Computed values

1. adsorbed H atom on the Al-terminated RuAl(100) surface precovered with 5.6 I atoms/nm², periodic surface cell of 1.07 square nanometres: rev-vdW-DF2 (remark: this method missed its lab check on clean surfaces) formation energy (against H2(g)) -0.21 eV, change in adsorption energy from the clean surface (positive if weaker) -0.01 eV
2. Ru occupying Si sites at the coincidence-lattice interface of tetragonal MoSi2(110) against Ti-terminated TiN(111), one impurity atom per 0.71 nm², near-coincidence match of 4:9 surface cells, in-plane rotation 0.1°, misfit accommodated by straining TiN 0.9% and 0.6%: PBEsol (remark: the same calculation in r2SCAN missed its lab check; an idealized interface, with no sites tried inside the TiN; the conductor would break within itself first) Rice-Wang change in the work of separation per solute atom (negative if embrittling) (solute on the TiN fracture surface) 0.88 eV
3. bare 4H-SiC(11-20), surface C atom (bonded to 3 Si, and to Si of the adsorbate; 0.1 Å above the adsorbate-free surface's top heavy atom) beside reacted SiMe3Cl (split into C2H6ClSi (on C and Si) and CH3 (on Si)), coverage 0.93 per nm²: PBEsol ΔSCF on r2SCAN+rVV10 geometries (remark: its lab check passed, but had no case like this; other products may be lower) core-level C 1s binding energy (from the vacuum level of the adsorbate-free surface, calibrated to one measured line) 288.88 eV, core-level C 1s binding-energy shift (relative to the substrate's own line) 0.78 eV
4. Si3N4(0001) (β phase, OH coverage: 6.0 nm⁻², NH coverage: 6.0 nm⁻²), one impact of a neutral 50 eV Ar atom, incidence along the normal, b = 0.96 Å to O at height 1.2 Å above the top and b = 1.84 Å to H at height 1.1 Å above the top, aimed 0.1 Å from the highest Si atom, slab at 0 K, depths referenced to the host's highest atom, positive below, negative above: r2SCAN molecular dynamics (remark: one trajectory, not a mean) depth of the projectile (at 39.1 fs) -0.94 Å, depth of the projectile (at 73.5 fs) -1.93 Å, depth of the projectile (at 89.3 fs) -2.54 Å, depth of the projectile (at 104.4 fs) -3.15 Å, depth of the projectile (at 134.1 fs) -4.36 Å
5. amorphous indium gallium zinc oxide with an atomic ratio of In:Ga:Zn = 4:1:1, O atom (bonded to 4 In; 2.76 Å from the defect) at an O vacancy (charge +2; the missing O was bonded to 3 In; nearest metals In at 2.3 Å, In at 2.5 Å, In at 2.8 Å, In at 3.0 Å and In at 3.1 Å): LAK on r2SCAN geometries (remark: such values missed their lab check; a learned potential made the glass) quadrupole coupling C_Q of ¹⁷O 2.92 MHz
6. BPSG with an atomic ratio B:P:Si = 3:2:14 (modeled as Si28B6P4O75), reaction P-O + HCl → P-Cl + H-O of one molecule with one P-O bond, attack on P with 4 O ligands, at one bond of length 1.56 Å selected for a low TS, leaving O attached to 1 P and 1 Si at 134° relative to the bond: rev-vdW-DF2 on r2SCAN+rVV10 geometries (remark: the same calculation in r2SCAN+rVV10 missed its lab check on reaction energies; the glass is a bond-switching model) reaction energy (from the free gas and the empty glass, negative if favourable) 0.71 eV
7. cubic boron nitride (BN) [F-43m], B vacancy, overall spin moment 2 μB when the defect charge is -1, 1 μB when it is -2: HISS (remark: such values missed their lab check) vertical emission energy if radiative (electron capture at charge -1) 2.80 eV, vertical photoionization energy (electron release from charge -2) 4.02 eV, vertical emission energy if radiative (hole capture at charge -2) 2.63 eV, vertical photoionization energy (hole release from charge -1) 3.85 eV
8. (111) facet of MgO, hydroxylated to 13.1 bridging OH per nm², O atom (in C5H5MgO3; bonded to C and O; one of 2 alike) of the adsorbed product of the step O-Mg(C5H5)* + O3 → O-Mg(C5H5O3)* (earlier: MgCp2 binds at O-H and loses Cp as CpH), surface coverage 1.09 nm⁻²: r2SCAN on r2SCAN+rVV10 geometries (remark: the product may have lower forms) Bader charge of O (ground state) -0.55 e, range of the initial-state O 1s shifts over the like atoms (highest less lowest) 0.08 eV
9. the aqueous cleavage of the Si-Si bond of SiH2(NH2)-SiH3 (a cluster model of silicon-rich nitride) by F⁻, 3 further explicit waters, etchant at 1 mol/L, associative path: ωB97M-V/SMD//B3LYP-D4 (remark: this method missed its lab check) electronic energy of the third intermediate relative to the separated reactants (adduct) -55.6 kJ/mol, electronic energy of the fourth transition state relative to the separated reactants (Si-Si breaks) -34.4 kJ/mol, electronic energy of the fourth intermediate relative to the separated reactants (with the bond broken and a new group on the center) -69.6 kJ/mol, electronic energy of the fifth transition state relative to the separated reactants (H transfer) -42.4 kJ/mol, electronic energy of the product complex relative to the separated reactants -139.5 kJ/mol
10. O vacancy with added H near the amorphous Al2O3/amorphous SiO2 interface, 2.6 Å from interface 1 on the amorphous Al2O3 side: HSE06 (remark: one site in one model) net spin moment (charge state -1) 0.00 μB, length of the H atom's shortest bond, to Al (charge state -1) 1.577 Å, intrinsic atomic orbital (IAO) charge of the H atom (charge state -1) -0.23 e
11. surface-hydroxylated α-Al2O3(1-102) with both non-bridging (4.1 nm⁻²) and bridging (4.1 nm⁻²) OH, band of the bend of OH bonded to three Al (the highest in wavenumber of 4 such; 2 modes per cell) at the reacting site after the step O-H* + SiMe3(NMe2) → O-SiMe3* + HNMe2, slab model with a cell area of 1.2 nm²: r2SCAN+rVV10 (remark: not checked against measurements; the product may have lower forms) infrared intensity (per cell, field normal to the surface) 5.3 km/mol
12. cubic Al3GaP4 [P-43m], Fe on the Al site, ordered phase of the alloy, optimal growth conditions for incorporation, chemical potentials of -0.51 eV (Fe) and -1.1 eV (Al) relative to their elemental references: r2SCAN with HSE06 band edges (remark: not converged with the cell's size; not checked against measurements) formation energy with Fermi level at valence band top (charge +1) 1.51 eV
13. bare NiSi(010), in the setting Pnma, whose b is the shortest axis, F atom (bonded to Si of the surface; one of 2 alike) of reacted SF4 (split into F2S (on Ni) and 2 × F (on Si)), coverage 0.89 per nm²: RPBE ΔSCF on r2SCAN+rVV10 geometries (remark: its lab check passed, but had no case like this; the thin slab distorts; the surface is metastable, as it has a lower form; other products may be lower) core-level F 1s binding energy (from the Fermi level, calibrated to one measured line) 684.95 eV
14. reaction Ru(chd)(CO)3* → Ru(chd)(CO)2* + CO* on Ru(10-15) precovered with 5.9 CO per nm², 1.69 nm² cell, chd: 1,3-cyclohexadiene: rev-vdW-DF2 (remark: this method missed its lab check on clean surfaces' barriers; the clean surface was searched harder than the layer; it binds differently on the clean surface) energy of the transition state less that on the clean surface, both relative to the gas 0.24 eV
15. rutile titania, defect pair of Al on the Ti site and Ga on the Ti site, charge -1, spin 1/2, about C1 symmetry, nucleus: Al with 6 O at 1.86 to 1.96 Å, part of the defect, 1.96 Å from the atom with the most spin: r2SCAN on HSE06 geometries (remark: this charge is never the stable one) quadrupole coupling eQVzz/h of ²⁷Al -3.02 MHz, net spin on the atom (in its Voronoi cell) -0.007 electrons
16. short-circuited Pt/o-Hf0.5Zr0.5O2/Pt heterostructure (polar Pca2_1 phase, all layers (111)-oriented), 6 cation planes thick, ordered alloy, fcc Pt strained to fit the film, abrupt single-domain model, polarization counted from cubic fluorite, with W in place of all the outermost cations and 1 O added for each outermost cation at its top interface: r2SCAN+rVV10 (remark: not checked against measurements; an electrode reconstructed; sensitive to spin; such voltages were far off in lab checks, mostly with the wrong sign) built-in voltage (top electron barrier minus bottom, at zero displacement field) -0.36 V
17. C at an interstitial site near the interface between (1-100)-oriented 4H-SiC and its SiO2 overlayer, interface 2, site 6.2 Å inside 4H-SiC, bonding (1C, 2Si) at +2 and 4Si at -2: HSE06 (remark: one site in one model; this method missed its lab check) vertical level above valence band of 4H-SiC (charge +1 to 0) 2.03 eV, relaxation energy after the vertical transition (charge +1 to 0) 0.51 eV, vertical level above valence band of 4H-SiC (charge 0 to +1) 1.02 eV, relaxation energy after the vertical transition (charge 0 to +1) 0.50 eV, mass-weighted displacement ΔQ between the charge states (+1/0) 1.4 amu^½ Å
18. Si–O bond cleavage in Si(OSiH3)(OH)2-OSiH3 (a cluster model of SiO2) by H3PO4 in aqueous solution, 1 further explicit water, etchant at 1 mol/L, a second alternative to the lowest path found, associative path: r2SCAN-D4/SMD//B3LYP-D4 (remark: this method missed its lab check; a structure keeps a stray imaginary mode) Gibbs energy barrier at 25 °C (largest rise from the reactants or any minimum reached first) 73.0 kJ/mol
19. Ruddlesden-Popper phase Ca5Ti4O13, fully relaxed, space group Cmc2_1, axes of the ideal Ruddlesden-Popper cell with a ≤ b: PBEsol on r2SCAN+rVV10 geometries (remark: not checked against measurements) mean Born effective charge of O along a -3.03 e, mean Born effective charge of O along b -3.03 e, mean Born effective charge of O along c -2.91 e
20. cubic cobalt disilicide (CoSi2) [Fm-3m], In on the Si site: RPBE on r2SCAN geometries (remark: not checked against measurements; may not be converged with the cell's size) solution energy (against bulk In and bulk Si) 2.10 eV
21. Si-O bond-breaking step in wet etching of Sn silicate by aqueous H3PO4 (cluster model Si(OH)3-OSn(OH)3), 1 M etchant, 3 more waters treated explicitly, associative channel: PBE0-D3(BJ)/SMD//B3LYP-D4 (remark: this method missed its lab check; the metal has fewer neighbors than in many solids, so may react far more easily than its film; the metal may hold too few waters; forms with a further bridge, which can be much lower, were left out) log10 of the Eyring rate per bond in s⁻¹ (25 °C, 1 mol/L of etchant) 2.6
22. o-hafnia [Pca2_1], defect pair of Mg on the Hf site and N on the O site, charge +2, spin 1/2, on the O site with 3 Hf at a mean 2.10 Å, about C1 symmetry, nucleus: N with 2 O at 1.34 to 1.36 Å, 1 Mg at 2.29 Å and 1 Hf at 2.31 Å, part of the defect and with the most spin: HSE06 (remark: the electron may be partly the host's own) isotropic ¹⁴N hyperfine coupling a 35.9 MHz, axial ¹⁴N hyperfine coupling b (A∥ = a + 2b) 36.7 MHz, quadrupole coupling eQVzz/h of ¹⁴N 4.67 MHz, field-gradient asymmetry η 0.35, net spin on the atom (in its Voronoi cell) 0.597 electrons, net s spin on the atom (in its PAW sphere) 0.020 electrons
23. amorphous indium gallium zinc oxide with an atomic ratio of In:Ga:Zn = 3:2:1, In atom (bonded to 4 O; 3.36 Å from the defect) at an O vacancy (charge 0; the missing O was bonded to 2 In, 1 Ga and 1 Zn; nearest metals In at 1.7 Å, Ga at 1.8 Å, Zn at 2.2 Å, In at 2.4 Å and In at 3.4 Å): HSE06 on r2SCAN geometries (remark: such values missed their lab check, which had only other elements; a learned potential made the glass; the sign means little, as η is near 1) quadrupole coupling C_Q of ¹¹⁵In -252 MHz
24. the reaction SiH3Br* → SiH3* + Br* on Mo/Si-terminated tetragonal MoSi2(110): RPBE//rev-vdW-DF2 (remark: not checked against measurements) reaction energy (each species adsorbed separately) -0.17 eV